Cr2ZrO8 (No. 31) by DFT (r2SCAN) => electrons per atom (filled shells, Cr 3d) 3.8, band centre from the valence band top (filled shells, Cr 3d) -3.59 eV, electrons per atom (filled shells, Zr 4d) 1.6, band centre from the valence band top (filled shells, Zr 4d) -3.09 eV, electrons per atom (filled shells, O 2p) 4.6, band centre from the valence band top (filled shells, O 2p) -2.04 eV
HfZn2Ge (No. 123) by DFT (r2SCAN) => electrons per atom (filled shells, Hf 5d) 3.9, band centre from the Fermi level (filled shells, Hf 5d) -2.95 eV, electrons per atom (filled shells, Zn 3d) 9.9, band centre from the Fermi level (filled shells, Zn 3d) -7.93 eV, electrons per atom (filled shells, Ge 4s) 1.5, band centre from the Fermi level (filled shells, Ge 4s) -9.60 eV
PtGa3 (No. 63) by DFT (r2SCAN) => electrons per atom (filled shells, Pt 5d) 8.9, band centre from the Fermi level (filled shells, Pt 5d) -4.33 eV, electrons per atom (filled shells, Ga 4s) 1.1, band centre from the Fermi level (filled shells, Ga 4s) -6.38 eV, electrons per atom (filled shells, Ga 4p) 2.0, band centre from the Fermi level (filled shells, Ga 4p) -4.35 eV
Mg2As2O7·2H2O (No. 14) by DFT (r2SCAN) => electrons per atom (filled shells, H 1s) 0.4, band centre from the valence band top (filled shells, H 1s) -6.34 eV, electrons per atom (filled shells, As 4s) 0.5, band centre from the valence band top (filled shells, As 4s) -8.25 eV, electrons per atom (filled shells, As 4p) 1.2, band centre from the valence band top (filled shells, As 4p) -4.38 eV
Ni3Ir3Ga2 (No. 47) by DFT (r2SCAN) => electrons per atom (filled shells, Ga 4p) 2.4, band centre from the Fermi level (filled shells, Ga 4p) -4.87 eV
RbKTe2 (No. 189) by r2SCAN+rVV10 => electrons per atom (filled shells, Rb 4p) 6.0, band centre from the valence band top (filled shells, Rb 4p) -11.02 eV, electrons per atom (filled shells, K 3p) 6.0, band centre from the valence band top (filled shells, K 3p) -14.12 eV, electrons per atom (filled shells, Te 5s) 1.8, band centre from the valence band top (filled shells, Te 5s) -10.18 eV
CsCdAsS3 (No. 14) by r2SCAN+rVV10 => electrons per atom (filled shells, Cs 5p) 6.0, band centre from the valence band top (filled shells, Cs 5p) -7.51 eV, electrons per atom (filled shells, Cd 4d) 10, band centre from the valence band top (filled shells, Cd 4d) -7.54 eV, electrons per atom (filled shells, As 4s) 1.7, band centre from the valence band top (filled shells, As 4s) -10.22 eV
gamma-CuTi-type ZrAg by DFT (r2SCAN) => electrons per atom (filled shells, Zr 4d) 3.1, band centre from the Fermi level (filled shells, Zr 4d) -1.61 eV, electrons per atom (filled shells, Ag 4d) 9.7, band centre from the Fermi level (filled shells, Ag 4d) -5.39 eV
K2Hg3Ge2Se8 (Aea2) by r2SCAN+rVV10 => electrons per atom (filled shells, Ge 4p) 2.3, electrons per atom (filled shells, Se 4p) 4.7, band centre from the valence band top (filled shells, Se 4p) -2.30 eV
Rb2CeYS4 (No. 10) by r2SCAN+rVV10 => electrons per atom (filled shells, Rb 4p) 6.0, band centre from the valence band top (filled shells, Rb 4p) -11.98 eV, electrons per atom (filled shells, Ce 5d) 1.7, electrons per atom (filled shells, Ce 4f) 1.2, band centre from the valence band top (filled shells, Ce 4f) -0.34 eV, electrons per atom (filled shells, Y 4d) 1.7
WPd6Ga (No. 123) by DFT (r2SCAN) => electrons per atom (filled shells, W 5d) 4.7, band centre from the Fermi level (filled shells, W 5d) -3.60 eV, electrons per atom (filled shells, Pd 4d) 9.2, band centre from the Fermi level (filled shells, Pd 4d) -3.60 eV, electrons per atom (filled shells, Ga 4s) 1.3, band centre from the Fermi level (filled shells, Ga 4s) -6.82 eV
Rh2Zn2Ga (No. 127) by DFT (r2SCAN) => electrons per atom (filled shells, Rh 4d) 8.7, band centre from the Fermi level (filled shells, Rh 4d) -2.73 eV, electrons per atom (filled shells, Zn 3d) 10, band centre from the Fermi level (filled shells, Zn 3d) -7.30 eV, electrons per atom (filled shells, Ga 4s) 1.3, band centre from the Fermi level (filled shells, Ga 4s) -7.13 eV
CsSmMo2O8 (No. 164) by DFT (r2SCAN) => electrons per atom (filled shells, O 2p) 4.8, band centre from the valence band top (filled shells, O 2p) -1.42 eV
MnPd6Ga2 (No. 12) by DFT (r2SCAN) => electrons per atom (filled shells, Ga 4p) 2.2, band centre from the Fermi level (filled shells, Ga 4p) -3.80 eV
K2BaOsO5 (Immm) by DFT (r2SCAN) => electrons per atom (filled shells, K 3p) 5.9, band centre from the valence band top (filled shells, K 3p) -13.34 eV, electrons per atom (filled shells, Ba 5p) 5.9, band centre from the valence band top (filled shells, Ba 5p) -12.04 eV, electrons per atom (filled shells, Os 5d) 5.0, band centre from the valence band top (filled shells, Os 5d) -5.20 eV
Zr3MnCo7Ir (No. 160) by DFT (r2SCAN) => electrons per atom (filled shells, Zr 4d) 3.2, band centre from the Fermi level (filled shells, Zr 4d) -2.65 eV, electrons per atom (filled shells, Mn 3d) 5.5, band centre from the Fermi level (filled shells, Mn 3d) -2.96 eV, electrons per atom (filled shells, Co 3d) 7.8, band centre from the Fermi level (filled shells, Co 3d) -2.48 eV
La3Mg7Pt4 (No. 12) by DFT (r2SCAN) => electrons per atom (filled shells, La 5d) 2.5, band centre from the Fermi level (filled shells, La 5d) -2.39 eV, electrons per atom (filled shells, La 4f) 0.2, band centre from the Fermi level (filled shells, La 4f) -1.99 eV, electrons per atom (filled shells, Pt 5d) 9.3, band centre from the Fermi level (filled shells, Pt 5d) -3.43 eV
AuScAs2O7 (No. 5) by DFT (r2SCAN) => electrons per atom (filled shells, As 4p) 1.2, band centre from the valence band top (filled shells, As 4p) -6.38 eV, electrons per atom (filled shells, O 2p) 5.0, band centre from the valence band top (filled shells, O 2p) -4.09 eV
SrPb2USe6 (No. 146) by r2SCAN+rVV10 => electrons per atom (filled shells, Pb 6s) 1.9, band centre from the valence band top (filled shells, Pb 6s) -6.84 eV, electrons per atom (filled shells, Pb 6p) 1.6, electrons per atom (filled shells, U 6d) 2.8, electrons per atom (filled shells, U 5f) 2.8, band centre from the valence band top (filled shells, U 5f) -1.04 eV
VPt8 (No. 139) by DFT (r2SCAN) => electrons per atom (filled shells, V 3d) 3.7, band centre from the Fermi level (filled shells, V 3d) -2.89 eV, electrons per atom (filled shells, Pt 5d) 8.9, band centre from the Fermi level (filled shells, Pt 5d) -3.72 eV
Zr2Au3Zn3 (No. 160) by DFT (r2SCAN) => electrons per atom (filled shells, Zr 4d) 3.6, band centre from the Fermi level (filled shells, Zr 4d) -2.70 eV, electrons per atom (filled shells, Au 5d) 9.6, band centre from the Fermi level (filled shells, Au 5d) -5.33 eV, electrons per atom (filled shells, Zn 3d) 10, band centre from the Fermi level (filled shells, Zn 3d) -7.66 eV
CsBe2AcF8 (R-3) by DFT (r2SCAN) => electrons per atom (filled shells, Cs 5p) 5.9, band centre from the valence band top (filled shells, Cs 5p) -3.79 eV, electrons per atom (filled shells, Ac 6d) 0.8, band centre from the valence band top (filled shells, Ac 6d) -2.83 eV, electrons per atom (filled shells, Ac 5f) 0.4, band centre from the valence band top (filled shells, Ac 5f) -2.24 eV
NaNbF5 (No. 15) by DFT (r2SCAN) => electrons per atom (filled shells, Nb 4d) 2.5, band centre from the valence band top (filled shells, Nb 4d) -5.43 eV, electrons per atom (filled shells, F 2p) 5.6, band centre from the valence band top (filled shells, F 2p) -6.36 eV
Ba4RhI4 (No. 12) by r2SCAN+rVV10 => electrons per atom (filled shells, Ba 5p) 6.0, band centre from the Fermi level (filled shells, Ba 5p) -14.61 eV, electrons per atom (filled shells, Rh 4d) 9.1, band centre from the Fermi level (filled shells, Rh 4d) -1.96 eV, electrons per atom (filled shells, I 5p) 5.7, band centre from the Fermi level (filled shells, I 5p) -4.62 eV